Simulation summary

When MgHg4STe2Se2 (Pm) is calculated with DFT-PBEsol, the MgHg4SSe4–MgHg4STe4 mixing energy (R3m endmembers as reference) is 6.253 meV per atom.